Calculated properties

the intermediate in the aqueous cleavage of the Ge-Ge bond of Ge(GeH3)3-GeH3 (a cluster model of germanium) by OH⁻ with N(CH3)4⁺, 3 further explicit waters, etchant at 1 mol/L, its parts already together, direct path with no adduct; at this point: with the bond broken and a new group on the center / ωB97M-V/SMD//B3LYP-D4 / intrinsic atomic orbital (IAO) charge on the Ge center 0.43 e / intrinsic atomic orbital (IAO) charge of the departing germanium -0.40 e / new-bond Ge–O Wiberg index 0.71
second transition state in the aqueous cleavage of the Ge-Ge bond of GeH-Ge at a corner of a ten-atom cage cut from germanium and capped with H, as on a (111) face (a cluster model of germanium) by F⁻, 3 further explicit waters, etchant at 1 mol/L, direct path with no adduct; at this point: Ge-O forms and H transfer / ωB97M-V/SMD//B3LYP-D4 / intrinsic atomic orbital (IAO) charge on the Ge center 0.59 e / intrinsic atomic orbital (IAO) charge of the departing germanium -0.12 e / WBI of the forming Ge–O bond 0.37
intermediate in the aqueous cleavage of the Ge-Ge bond of GeH(GeH3)(OH)-GeH3 (a cluster model of germanium) by water (helped by H3PO4), 3 further explicit waters, etchant at 1 mol/L, direct path with no adduct; at this point: with the bond broken and a new group on the center / ωB97M-V/SMD//B3LYP-D4 / intrinsic atomic orbital (IAO) charge on the Ge center 1.03 e / intrinsic atomic orbital (IAO) charge of the departing germanium -0.31 e
second transition state in the aqueous cleavage of the Ge-Ge bond of GeH-Ge at a corner of a ten-atom cage cut from germanium and capped with H, as on a (111) face (a cluster model of germanium) by water, 3 further explicit waters, in pure water, direct path with no adduct; at this point: H transfer / ωB97M-V/SMD//B3LYP-D4 / intrinsic atomic orbital (IAO) charge on the Ge center 0.54 e / intrinsic atomic orbital (IAO) charge of the departing germanium -0.14 e
second transition state in the aqueous cleavage of the Ge-Ge bond of Ge(OGeH3)(GeH3)2-GeH3 (a cluster model of germanium under its native oxide) by HF, 3 further explicit waters, etchant at 1 mol/L, direct path with no adduct; at this point: H transfer / ωB97M-V/SMD//B3LYP-D4 / intrinsic atomic orbital (IAO) charge on the Ge center 0.95 e / intrinsic atomic orbital (IAO) charge of the departing germanium -0.19 e
third transition state in the aqueous cleavage of the Ge-Ge bond of Ge(OH)3-GeH3 (a cluster model of germanium) by F⁻ with NH4⁺, 3 further explicit waters, etchant at 1 mol/L, its parts already together, associative path; at this point: H transfer / ωB97M-V/SMD//B3LYP-D4 / intrinsic atomic orbital (IAO) charge on the Ge center 1.80 e / intrinsic atomic orbital (IAO) charge of the departing germanium -0.10 e